Calculated properties

[r2SCAN+rVV10] P21/c monoclinic phase of HfO2 with Al dopants at 6.25% of cation sites and charge-neutralizing O vacancies at 1.56% of sites, film constrained in plane to the (111) net of the polar phase, biaxially strained by -2%, own lowest-energy orientation, alloy modeled by one Hf30Al2O63 SQS (remark: the monoclinic phase is strongly distorted): average Born effective charge of Al = 3.30 e, average Born effective charge of Hf = 5.11 e, average Born effective charge of O = -2.54 e
[transition-state theory on optB88-vdW//r2SCAN+rVV10] bare ruthenium(0001), reaction triazole → C2H2N3* + H* (by C-H scission; triazole = 1,2,4-triazole), surface cell area 1.01 nm², p = 10 Pa (remark: r2SCAN+rVV10 missed its lab check on sticking probabilities; assumes that the H is carried off): log10 of the site-normalised net rate (s⁻¹) at 150 °C, parallel reactions not considered = 4.5, log10 of the site-normalised net rate (s⁻¹) at 250 °C, parallel reactions not considered = 4.4, log10 of the site-normalised net rate (s⁻¹) at 350 °C, parallel reactions not considered = 4.4, log10 of the site-normalised net rate (s⁻¹) at 450 °C, parallel reactions not considered = 4.4
[B3LYP-D4/C-PCM with no outer waters] C6H6N3⁺ in water, singlet, protonated at ring N ×2; ligand, in any protonation state: benzotriazole: max. harmonic vib. freq. = 3548 cm-1
[r2SCAN+rVV10//rev-vdW-DF2] the reaction Al(N(CH3)2)3* + CuCl* → Al(N(CH3)2)3Cl* + Cu* on Al-terminated θ-CuAl2(001) (remark: the same calculation in rev-vdW-DF2 missed its lab check; the surface itself rearranges): reaction barrier referenced to the separately adsorbed reactants = 0.77 eV
[transition-state theory on rev-vdW-DF2//r2SCAN+rVV10] bare W(110), reaction BuPO3H2 → O2P(OH)Bu* + H* (by O-H scission; BuPO3H2 = butylphosphonic acid), 1.13 nm² cell, gas at 10 Pa (remark: this method missed its lab check on sticking probabilities): log10 of the site-normalised net rate (s⁻¹) at 150 °C, parallel reactions not considered = 4.3, log10 of the site-normalised net rate (s⁻¹) at 250 °C, parallel reactions not considered = 4.3, log10 of the site-normalised net rate (s⁻¹) at 350 °C, parallel reactions not considered = 4.3, log10 of the site-normalised net rate (s⁻¹) at 450 °C, parallel reactions not considered = 4.2
[transition-state theory on r2SCAN+rVV10] amorphous ZrO2, reaction Zr-O + H2O → Zr-OH + H-O of one molecule with one Zr-O bond, at one 1.99 Å bond picked for a low transition state, with the attacked Zr bonded to 6 O, and the leaving O to 2 Zr at an angle of 119° to the bond (remark: not checked against measurements; a learned potential made the glass; other bonds change too; may be several orders of magnitude too high; the search is unsure in glasses with a metal; rough, as the saddle's unstable mode wasn't resolved; the attacked bond doesn't fully break; no tunnelling or back reaction): intrinsic rate constant at 25 °C with the molecule in place at the bond (log10 of the value in s⁻¹) = 10.8, lg r at 25 °C (reaction frequency r per bond in s⁻¹, gas uptake equilibrated at 1 bar) = 10.2
[PBEsol] wurtzite aluminum nitride, Si_i migration, path: the lowest for long-range travel within one plane, charge +4 (remark: depends on the cell's size; a rival form or path lies close; not checked against measurements): minimum eigenvalue of ΔP_ij = P_ij(saddle) − ⟨P_ij(ground state)⟩, averaged over orientations, P being the elastic dipole tensor (positive for expansion) = 6.8 eV, ΔP_2 (ΔP_1 ≤ ΔP_2 ≤ ΔP_3), principal values of the saddle-point elastic dipole minus the orientation-averaged ground-state dipole, positive = expansive = 7.3 eV, highest principal value of the activation elastic dipole tensor (saddle point minus orientation-averaged ground state, positive for expansion) = 14.5 eV
[B3LYP-D4/C-PCM with no outer waters] [Cr(H2O)6]²⁺(aq), octahedral coordination, spin multiplicity 5: max. harmonic vib. freq. = 3839 cm-1
[r2SCAN-D4//ωB97X-D3(BJ)] gas-phase DEA pathway of Pt(C2H4)(CO)2 with Pt(C2H4)(CO)⁻ as the ionic fragment and CO as the neutral fragment (remark: not checked against measurements): thermochemical onset at 0 K = 0.72 eV
[rev-vdW-DF2//r2SCAN+rVV10] bare molybdenum(110), reaction MoO2(acac)2 → MoO(acac)2* + O* (MoO2(acac)2 = bis(acetylacetonato)dioxomolybdenum) at a full inhibitor layer of acetic acid (bound by AcOH → C2H3O* + O* + ½ H2; 3.9 per nm²), 1.54 nm² surface unit cell (remark: not checked against measurements; other bonds change too): E(adsorbed products) − E(separated reactants) = -2.62 eV
[r2SCAN] H interstitial in amorphous In-Ga-Zn-O (In:Ga:Zn = 5:1:3), charge -1 (hydroxyl), O–Zn bond length 2.05 Å, O–In 2.15 and 2.21 Å, H to next O 1.73 Å (remark: a learned potential made the glass; this method's wavenumbers just missed their lab check): calculated harmonic O-H stretch frequency = 3079 cm-1, R_O-H = 0.995 Å, QTAIM charge of H = 0.59 e
[HISS] N on O's site in amorphous In-Zn oxide (In:Zn = 2:1), at an O site originally bonded to In at 2.09 Å, In at 2.09 Å, In at 2.12 Å (remark: a learned potential made the glass; not checked against measurements, and a related check on crystals missed; one site in one model; includes a lasting rearrangement of the glass): (+1/-1) transition level below the conduction band = 0.27 eV, (+1/-1) transition level above the valence band = 2.47 eV
[ωB97M-V//ωB97X-D3(BJ)] the gas-phase dissociative ionization e⁻ + VCl3(SH) → VCl3 + SH⁺ + 2 e⁻ (remark: not checked against measurements; unsure, as CCSD(T) disagrees): thermochemical onset at 0 K = 12.41 eV
[r2SCAN] InGaZnO4 in the amorphous state, O atom (bonded to 1 In and 2 Ga; 2.89 Å from the defect) at interstitial H (charge -1; as a hydroxyl; nearest metals Ga at 2.5 Å, Ga at 2.7 Å, In at 2.8 Å, Ga at 3.2 Å and Zn at 3.2 Å) (remark: not checked against measurements; a learned potential made the glass; it may ionize in a larger cell; metals trap two of the electrons, and in HSE06 such forms are almost never as stable as charge +1; includes a lasting rearrangement of the glass; without the cell's charged background, about 0.2 eV higher per unit of positive charge; with the core hole its sign may differ): O 1s XPS binding energy shift (initial-state approximation) referenced to the mean of all O sites in the defect-free film = 0.34 eV, initial-state ΔBE(O 1s) vs. the same atom without the defect = 0.04 eV
[r2SCAN+rVV10] Si3N4 in the amorphous state, reaction Si-N + NH3 → Si-NH2 + H-N of one molecule with one Si-N bond, minimum encountered when sampling such bonds (remark: barely checked against measurements; a learned potential made the glass; probably about 0.2 eV too low, to judge by coupled cluster on molecules; the attacked bond doesn't fully break): transition state energy E_TS (referenced to the free gas and pristine glass) = 0.58 eV
[r2SCAN on r2SCAN+rVV10 geometries] a-SiC:H (42 at.% H, Si40C44H60), one HCl molecule, most stable site in a single supercell, center 2.44 Å from the nearest unperturbed host atom, shortest guest–host distance d(H–H) = 1.39 Å (remark: not checked against measurements; the glass is a bond-switching model; for the intact gas, which may also react with the glass): insertion energy (from the gas phase, negative when bound) = -0.03 eV